Calculations on rhombohedral KBrCl₂ (R3̄m) with LDA yield an electron effective mass m* of 0.86 m₀.
Calculations on orthorhombic NaTl₃Br₄ (Cmmm) with LAK yield a V/N of 36.2 A^3/atom.